Computed values

antiperovskite Mg3AsN (Pm-3m, no. 221) by r2SCAN+rVV10 => B_0 97 GPa
In2Ga3As3S3 (Pmm2, no. 25) by r2SCAN+rVV10 => B_0 46 GPa